## thallium hexafluorogermanate [Fm-3m], O replacing F (OF), on 1 of 24 sublattice sites
TASK results
net spin moment of the cell: 1 μB
largest spin moment on one atom: 0.601 μB

## Cd3S2Te2Zn [Pmm2], neutral Cd-site vacancy (VCd) (next to 4 Te), cell size N_atoms = 32
r2SCAN results
remark: doubtful: the moment doesn't fit the electron count, so bands are partly filled on this k-mesh
net spin moment of the cell: 0.667 μB
largest spin moment on one atom: 0.181 μB